1. GeSi3 (space group P2/m), neutral Si vacancy (next to 4 Si), 32-atom cell: DFT (PBEsol) (remark: doubtful) total spin moment per cell 0.482 μB, maximum spin magnetic moment on a single atom 0.079 μB
2. InGa2Al2N5 (space group Cm): r2SCAN meta-GGA a 5.559 angstrom, b 3.210 angstrom, lattice constant c 13.37 angstrom